Computed values

Q: What does r2SCAN give for gold(I) sulfide (#224)?
A: The calculated lowest direct bandgap is 2.43 eV.

When CoTiO3 (R-3) is measured, the density is 5 g/cm³.
Task: estimate the HSE06 result for ilmenite-type cobalt titanate.
Answer: calculated lowest direct bandgap 3.77 eV, volumetric mass density 5.01 g cm⁻³ and decomposition energy (negative if stable) 11 meV per atom

Q: What does r2SCAN+U give for Ni₂MgO₃ (#71)?
A: The calculated lowest direct bandgap is 3.81 eV.

Q: What does HSE06 give for Mn₄MgO₈ (#44)?
A: The calculated lowest direct bandgap is 2.55 eV, the volumetric mass density is 4.36 g cm⁻³ and the decomposition energy (negative if stable) is 45 meV per atom.

Q: What does HSE06 give for MnGeN2 (Pna21)?
A: The calculated lowest direct bandgap is 3.18 eV.

Q: What does HSEsol give for SnIn₂S (#122)?
A: The calculated lowest direct bandgap is 0.33 eV, the volumetric mass density is 5.28 g cm⁻³ and the decomposition energy (negative if stable) is 89 meV per atom.

Q: What does HSE06 give for GaBaF₅ (#19)?
A: The calculated lowest direct bandgap is 8.49 eV and the calculated band gap in the presence of spin-orbit coupling is 8.47 eV.

When LiAlH4 (P21/c) is measured, the density is 0.917 g/cm³ (relative density).
Q: What does HSE06 give for alpha-lithium aluminum hydride?
A: The calculated lowest direct bandgap is 6.05 eV, the volumetric mass density is 0.93 g cm⁻³ and the decomposition energy (negative if stable) is 20 meV per atom.